Simulation summary

With PBE0-D3(BJ), we obtain for gaseous AlEtCl2 a distance from the central Al to the ligand C atom of 1.938 angstrom, a distance from the central Al to the ligand Cl atom of 2.092 angstrom, an intrinsic atomic orbital charge on the central Al of 1.06 e and an atoms-in-molecules (AIM) charge of the central Al atom of 2.33 e.

With ωB97X-D3(BJ), we obtain for the homogeneous gas reaction in which Al(CH₃)₂Cl and Zn(C₂H₅)₂ swap ligands to yield Al(C₂H₅)(CH₃)Cl and Zn(C₂H₅)(CH₃) a r(Al–C) for the bond formed in the first product of 1.94 angstrom, a BO_Mayer(Al–C) of the new bond in product 1 of 1.05, a first product's Hirshfeld charge on aluminum of 0.57 e, a newly formed Zn–C bond distance in product 2 of 1.94 angstrom, a Zn–C Mayer bond order in the second product (new bond) of 1.01 and a Hirshfeld atomic charge of Zn in the second reaction product of 0.48 e.

Calculations on the activated complex in the gas-phase protolytic reaction between Al(CH₃)₂Cl and CH₃OH that yields Al(CH₃O)(CH₃)Cl and CH₄ (singlet-state reaction) with ωB97X-D3(BJ) yield a length of the breaking Al–C bond of 2.11 angstrom, a bond order (Mayer) of the Al–C bond undergoing cleavage of 0.68, a length of the breaking H–O bond of 1.20 angstrom, a bond order (Mayer) of the H–O bond undergoing cleavage of 0.45, a forming Al–O bond length of 1.85 angstrom and a Mayer bond order of the forming Al-O bond of 0.67.

With ωB97X-D3(BJ), we obtain for the reactant-side complex (gas-phase ligand exchange, Ga(CH₃)₃ + AlI₃ → Ga(CH₃)₂I + Al(CH₃)I₂) (spin singlet) an Al-C bond distance (bond that forms during the reaction) of 2.25 angstrom and a Mayer bond index of the Al-C bond that the reaction creates of 0.54.